{"compound": "monoclinic KCu2NbSe4", "space_group": "Pm", "method": "r²SCAN50", "calculated widest gap near the Fermi level [eV]": 4.755, "calculated gap between filled and empty levels [eV]": 4.755}
{"compound": "Heusler ScPd2Sn", "system": "(110) face, 6.9 Å thick", "method": "r²SCAN+SOC", "density of states within about 0.2 eV of the Fermi level [states/eV per atom]": 0.448}
{"compound": "rhombohedral Sr3Zn3Si2Ge", "space_group": "R32", "method": "r²SCAN+D3(BJ)", "remark": "doubtful: it includes the strain energy of another functional's geometry", "energy of mixing from SrZnSi and SrZnGe in the P-6m2 structure [meV/atom]": -0.350}
{"compound": "rhombohedral BaH2Ni3V2O10", "space_group": "R-3m", "system": "Au(Ni) center, 1-in-6 replacement", "method": "HSE06", "remark": "not the ground state; doubtful", "calculated widest gap near the Fermi level [eV]": 1.567, "calculated gap between filled and empty levels [eV]": 1.567, "net spin moment of the cell [μB]": 9.001, "largest spin moment on one atom [μB]": 1.713}
{"compound": "tetragonal La2Pt2Au", "space_group": "P4/mbm", "method": "PBEsol", "density of states within about 0.4 eV of the Fermi level [states/eV per atom]": 0.544}
{"compound": "NbAgGe2", "space_group": "P4/nmm", "method": "PBEsol+DMFT", "largest lasting moment of a d shell in the paramagnet [μB]": 0.045, "largest instantaneous moment of a d shell [μB]": 1.725, "mass enhancement of the quasiparticles": 1.075}
{"compound": "tetragonal CaPt2AlGe", "space_group": "P4/nmm", "system": "neutral Ge(Al) center, cell size N_atoms = 30", "method": "N12", "density of states within about 0.4 eV of the Fermi level [states/eV per atom]": 0.524}
{"compound": "tetragonal RhPt4", "space_group": "I4/m", "system": "(110) face, 4.4 Å thick", "method": "SOGGA", "density of states within about 0.2 eV of the Fermi level [states/eV per atom]": 2.226}
{"compound": "Sn4GeS4Se6", "space_group": "P3m1", "system": "In substituting for Sn (site 2 of 4), 1 in 12", "method": "r²SCAN+D3(BJ)", "lattice constant a [Å]": 3.707, "lattice constant c [Å]": 30.57, "mean distance from the doped site to its 6 nearest neighbours [Å]": 2.717, "change in volume per atom [%]": -0.028}
{"compound": "tetragonal CaPtPdGa2", "space_group": "P4/nmm", "system": "neutral Ga(Ca) center, cell size N_atoms = 30", "method": "r²SCAN+D3(BJ)", "density of states within about 0.4 eV of the Fermi level [states/eV per atom]": 0.388}
{"compound": "tetragonal Ti6MoCu", "space_group": "I4/mmm", "system": "(100) face, 4.3 Å thick", "method": "SOGGA", "calculated band gap [eV]": 0.00}
{"compound": "monoclinic Ba2MgBi2", "space_group": "C2/c", "system": "Na(Mg) center, 1-in-6 replacement", "method": "r2SCAN", "calculated widest gap near the Fermi level [eV]": 0.948, "calculated gap between filled and empty levels [eV]": 0.000}
{"compound": "CaAu2GaAl", "system": "(100) film, about 8 Å thick", "method": "r2SCAN", "work function [eV]": 3.98}
{"compound": "trigonal LaCuGa", "space_group": "P31m", "system": "neutral V(Ga) center, 27-atom supercell, referenced to the pure elements", "method": "r2SCAN", "formation energy [eV]": 1.98}
{"compound": "tetragonal Fe2GeSi", "space_group": "P4/mmm", "method": "HSE06", "calculated band gap [eV]": 0.00}
{"compound": "AlMoCN", "space_group": "P3m1", "method": "r2SCAN", "lattice constant a [Å]": 3.121, "lattice constant c [Å]": 5.607}